According to r²SCAN+rVV10, initially clean m-HfO2(001) with 0.9 HCl/nm² adsorbed (rearranged structure) (1.05 nm² cell) (remark: from a provisional projection) has a mean H-O ICOHP (added H bonded to 1 O) of -9.25 eV and a mean H-O bond order ICOBI (added H bonded to 1 O) of 0.79. At the r²SCAN+rVV10 level, anatase TiO2(001) bearing 4.7 terminal OH groups per nm², after uptake of 3.1 HCl per nm² (1.28 nm² cell) (remark: from a provisional projection) shows a mean H-O ICOHP (added H bonded to 1 O) of -8.98 eV and a mean H-O bond order ICOBI (added H bonded to 1 O) of 0.73.